Calculated properties

CsKPtF6 (P-31c); hybrid DFT (HSE06); calculated band gap 5.2 eV
C2H4CuN8O2 (P-1); r2SCAN+rVV10; calculated band gap 1.6 eV